{"compound": "amorphous Ta2O5", "system": "O vacancy", "method": "HSE06", "remark": "this method missed its lab check; a learned potential made the glass; only 3 of 12 sites gave a value", "site-to-site standard deviation of the vertical transition level (+1 → 0) relative to the valence band maximum [eV]": 0.18}